Computed values

1. amorphous indium gallium oxide with an atomic In:Ga ratio of 1:2, Ga atom (with a share of the trapped electrons; neighbours O at 1.87, 1.89, 1.96 and 1.98 Å; nearest metal In at 2.71 Å; 1.7 Å from the defect) at an O vacancy (charge 0; the missing O was bonded to 1 In and 2 Ga; nearest metals Ga at 1.7 Å, In at 1.8 Å, Ga at 2.4 Å, Ga at 3.4 Å and Ga at 3.4 Å): DFT (r2SCAN) (remark: not checked against measurements; a learned potential made the glass; it may ionize in a larger cell; with the core hole its sign may differ) initial-state contribution to the Ga 1s binding energy shift from the average over Ga atoms in the defect-free film -0.39 eV, ΔE$_B$(Ga 1s, initial state) with respect to the same site in the defect-free cell 0.07 eV
2. orthorhombic hafnium oxide HfO$_2$ (Pca2$_1$, #29), $\mathrm{Si_{Hf}}$-$\mathrm{Ta_{Hf}}$ pair, charge -1, C1 symmetry, atom: the defect's Si, with 3 O as neighbours: HSE06 at r²SCAN's lattice Einstein frequency along the stiffest axis (all other atoms fixed) 439 cm^-1
3. α-cristobalite SiO2(101) with 4.9 single silanols per nm², band of the Si-O stretch of OH bonded to Si (mixed with the bend of OH bonded to Si; motion of the slab's own bonds; 5 modes per cell) at the reacting site before the step O-SiMe3* + AlMe3 → O-AlMe2* + SiMe4 (earlier: SiMe3(NMe2) binds at O-H and loses NMe2 as HNMe2), 1.6 nm² cell: r²SCAN+rVV10 (remark: such values missed their lab check in r2SCAN+rVV10) harmonic vibrational frequency of the band's lowest mode 894 cm^-1, harmonic frequency ω of the band's highest-frequency mode 976 cm^-1
4. H/Ge(100)-(2×1) at 1 ML coverage (one H on each dimerized Ge), band of the N-C stretch of CH2 bonded to C and N (mixed with the C-C stretch of CH3 bonded to C; the lower in wavenumber of 2 such; one mode per cell) at the reacting site after the step Ge-H* + Hf(NEtMe)4 → Ge-NEtMe* + HfH(NEtMe)3, 1.3 nm² per periodic cell: DFT-PBEsol (remark: not checked against measurements; the product may have lower forms) infrared intensity per cell for polarization perpendicular to the surface 9.2 km/mol
5. adsorbed CH$_2$CCHC(CH$_2$)OH on Ni–Si-terminated NiSi(010) (lattice constants ordered b < a < c): rev-vdW-DF2 (remark: this method missed its lab check on binding energies) ΔG of adsorption at 200 °C and a pressure of 10 Pa, harmonic adsorbate model -1.88 eV, ΔG of adsorption at 300 °C and a pressure of 10 Pa, harmonic adsorbate model -1.57 eV, ΔG of adsorption at 400 °C and a pressure of 10 Pa, harmonic adsorbate model -1.25 eV
6. β-Ga$_2$O$_3$ (010) surface without adsorbates, C atom (in C2H5; bonded to 2 H and C, and to Ga of the surface) of reacted AlEt3 (split into C4H10Al (on Ga and O) and C2H5 (on Ga)), adsorbed at a surface density of 0.73 × 10¹⁴ per cm²: r²SCAN on r²SCAN+rVV10 geometries (remark: the surface is metastable, as it has a lower form; other products may be lower) C Bader charge (ground state) -0.35 e, final-state Bader charge of C, including the core-hole charge -1.19 e, Bader electron gain ΔN of the adsorbate in response to core ionization (overestimates the transferred charge) 0.41
7. bare θ-TaN(0001), ending in Ta, ordered monolayer of the thiol C8H18S (R-SH → RS* + ½ H2, R = octyl), 5.38 molecules per nm², 2 per cell: BEEF-vdW on rev-vdW-DF2 geometries (remark: this kind of calculation missed its lab check; such changes were mostly too negative) change in work function after coating (Δφ) -2.34 eV
8. aqueous cleavage of the Si-O bond of Si(OH)2-O in the ring Si(OH)2O(SiH2O)4 (a cluster model of SiO2) by HF with H3PO4, associative mechanism, 3 additional explicit waters, preformed etchant complex at 1 mol/L: r²SCAN-D4/SMD//B3LYP-D4 (remark: this method missed its lab check) G$_{rel}$ of the reactant complex (RC) at 25 °C, with the infinitely separated reactants set to zero 0.1 kJ/mol, relative Gibbs energy of TS1 (Si-F bond forming and H transfer, 25 °C, separated reactants taken as zero) 36.5 kJ/mol, Gibbs free energy of the first intermediate (adduct) relative to the separated reactants at 25 °C 19.0 kJ/mol, Gibbs free energy of the second intermediate (adduct) relative to the separated reactants at 25 °C 25.9 kJ/mol, relative Gibbs energy of TS3 (Si-O scission, 25 °C, separated reactants = 0) 32.5 kJ/mol, relative free energy of the product complex (PC) at 25 °C, with the sum of the isolated reactants set to zero 1.9 kJ/mol
9. hexagonal BN, $\mathrm{Si_{B}}$-$\mathrm{V_{B}}$ pair, at the measured lattice, charge -3, spin 1/2, about C1 symmetry, nucleus: N with 2 B at 1.38 to 1.39 Å, 2.56 Å from the atom with the most spin: r²SCAN on HSE06 geometries ¹⁴N nuclear quadrupole coupling constant -2.20 MHz, net unpaired spin inside the atomic Voronoi polyhedron 0.021 electrons
10. AsH3 adsorbed on fluorinated wurtzite ZnO(10-10), with 11.9 F per nm², coverage 0.75 per nm², intact: rev-vdW-DF2//r²SCAN+rVV10 (remark: not checked against measurements; the surface is metastable, as it has a lower form) adsorption energy E$_{ads}$ (negative = exothermic) -0.39 eV
11. reaction Mo(N(CH$_3$)$_2$)4(g) + Si$_2$H$_6$(g) → Mo(N(CH$_3$)$_2$)3(SiH$_3$)(g) + SiH$_3$N(CH$_3$)$_2$(g): transition-state theory with Eckart tunneling on ωB97M-V//ωB97X-D3(BJ) (remark: not checked against measurements; needs a change of spin, so may be far slower; another path may be far faster) base-10 logarithm of the high-pressure-limit probability of reaction per collision on the singlet potential energy surface at 100 °C -16.6, base-10 logarithm of the high-pressure-limit probability of reaction per collision on the singlet potential energy surface at 200 °C -14.4, base-10 logarithm of the high-pressure-limit probability of reaction per collision on the singlet potential energy surface at 300 °C -13.0, base-10 logarithm of the high-pressure-limit probability of reaction per collision on the singlet potential energy surface at 400 °C -12.0
12. reaction AlH(CH3)2* → Al(CH3)2* + H* on Al-terminated γ-TiAl(110) precovered with 4.4 N(CH3)2 per nm², slab cell with a surface area of 1.37 nm²: rev-vdW-DF2 (remark: this method missed its lab check on clean surfaces' barriers; the layer rearranges into a higher form than its reference, and a lower one may exist) reverse activation energy relative to the separately adsorbed products 0.98 eV, saddle-point energy with respect to the gaseous reactant -0.74 eV, TS energy shift, covered minus clean surface, gas-referenced 0.81 eV
13. loss of H from adsorbed AlH(N(CH$_3$)$_3$) to adsorbed Al(N(CH$_3$)$_3$) plus adsorbed H on NiAl(100) (Al termination): rev-vdW-DF2 (remark: this method puts whole depositions too far uphill) energy change of the surface reaction, each species adsorbed on its own -0.36 eV
14. an O vacancy in a stack of monoclinic HfO2(010) between Mo(110) electrodes, 6.6 Å from the electrode's outer plane at interface 2, in the monoclinic HfO2, at a site bonded to 4 Hf, 9.4×10¹³ per cm²: DFT (r2SCAN) (remark: one site in one model; only metastable here) q at E$_F$ of the electrode 0.00 e, Bader charge transfer from defect to electrode, in electrons gained by the electrode 0.02, minimum Hf–Hf separation across the vacancy 3.35 angstrom
15. In$_2$O$_3$ glass, reaction In-O + HBr → In-Br + H-O of one molecule with one In-O bond, attack at the In of one InO6 unit, on a typical 2.19 Å bond whose leaving O is shared by 4 In at 97°, 98° and 99° to it: r²SCAN+rVV10 (remark: this method missed its lab check on reaction energies; a learned potential made the glass; other bonds change too; the search is unsure in glasses with a metal; the molecule falls apart with no barrier) reaction energy relative to the gas-phase molecule and the pristine glass (negative = exothermic) 1.05 eV
16. the reaction cyclo[CH(SiI)CHCHCHCH]* → cyclo[CH(Si)CHCHCHCH]* + I* on Si-terminated Mo5Si3(110): harmonic transition-state theory on rev-vdW-DF2 (remark: this method missed its lab check on barriers; a bond is so stretched that an adsorbate may be little more than its pieces; the barrier may be far too high, as the path may not begin at the reactant's lowest pose) log10(k$_f$/s⁻¹) at 200 °C 6.1, log10(k$_f$/s⁻¹) at 300 °C 7.3, log10(k$_f$/s⁻¹) at 400 °C 8.1
17. CHCHCCHCH adsorbed on Al/Cu-terminated η2-CuAl(001) (axes b < c < a): rev-vdW-DF2 nearest surface Al distance from adsorbate C 2.00 angstrom, nearest surface Cu distance from adsorbate C 2.11 angstrom, maximum C–H bond distance in the adsorbate 1.11 angstrom, length of the longest C-C bond within the adsorbed species 1.44 angstrom
18. solid Fe(C7H7O2)(C5H5) (C7H7O2 has SMILES COC([O-])=C1C=CC=C1), molecular crystal, space group P21/c, 8 formula units per primitive cell: PBE0-D4//rev-vdW-DF2 (remark: the same calculation in rev-vdW-DF2 missed its lab check on differences between like compounds) E$_{sub}$ (no ZPE or thermal corrections) 94.1 kJ/mol, ΔH$_{sub}$(298 K) estimated as ΔE$_{static}$ − 2RT 89.2 kJ/mol, change in D4 dispersion energy on sublimation (static, gas minus crystal) 90.5 kJ/mol
19. gallium nitride GaN, $\mathrm{Fe_{Ga}}$-$\mathrm{Sn_{Ga}}$ pair, q = +1, S = 5/2, approximate Cs symmetry: PBEsol on HSE06 geometries net unpaired spin on all iron atoms combined 3.82 electrons, net unpaired spin on all gallium atoms combined 0.17 electrons, net unpaired spin on all nitrogen atoms combined 1.00 electrons, net unpaired spin on all tin atoms combined 0.01 electrons
20. extra W atom in methyl-doped organosilicate glass (SiCOH) at one CH3 to three Si, in charge state 0, mean value across supercells: r²SCAN+rVV10 on r²SCAN geometries (remark: not checked against measurements; the glass is a bond-switching model; an electronic state is unsure; a saddle is unconfirmed; a lower path may be missing) overall barrier to travel 10 Å from the most stable position 3.57 eV
21. the reaction HF* → F* + H* on Rh(111) precovered with 11.9 F per nm², 1.01 nm² cell: harmonic transition-state theory on rev-vdW-DF2 (remark: this method missed its lab check on clean surfaces' barriers; an adsorbed state may be short-lived; the barrier may be too high, as the path starts above the reactants' lowest state; a lower path, on which other bonds change too, may exist; only an estimate, as no saddle converged) log10(k$_f$/s⁻¹) at 200 °C -13.0, log10(k$_f$/s⁻¹) at 300 °C -8.4, log10(k$_f$/s⁻¹) at 400 °C -5.1
22. Ir(Me-amd)(CO)$_2$(g) + CH$_3$(g) → Ir(CH$_3$NC(CH$_3$)NCH$_2$)(CO)$_2$(g) + CH$_4$(g), Me-amd: N,N'-dimethylacetamidinate: PBE0-D3(BJ)//ωB97X-D3(BJ) (remark: the same calculation in ωB97M-V missed its lab check on transition metals' reaction enthalpies) molar reaction enthalpy Δ$_r$H at T = 298 K -73.0 kJ/mol
23. gas-phase protolysis MoO2(acac)2 + (CH3)3CNH2 → MoO2((CH3)3CNH)(acac) + Hacac, Hacac: acetylacetone (enol), acac: acetylacetonate: transition-state theory with Eckart tunneling on r²SCAN-D4//ωB97X-D3(BJ) (remark: the same calculation in ωB97M-V missed its lab check on rates) log10 of the bimolecular rate constant in cm³/(molecule·s) at 100 °C (high-pressure limit) -18.7, log10 of the bimolecular rate constant in cm³/(molecule·s) at 200 °C (high-pressure limit) -18.2, log10 of the bimolecular rate constant in cm³/(molecule·s) at 300 °C (high-pressure limit) -17.9, log10 of the bimolecular rate constant in cm³/(molecule·s) at 400 °C (high-pressure limit) -17.6
24. gaseous MoF5(hmds), name: (bis(trimethylsilyl)amido)pentafluoromolybdenum: PBE0-D3(BJ)//ωB97X-D3(BJ) (remark: not checked against measurements) IE_v 9.85 eV, electron affinity at the fixed neutral geometry 2.82 eV, adiabatic electron affinity E$_{ea}$ 3.48 eV, negative-ion vertical detachment energy 3.99 eV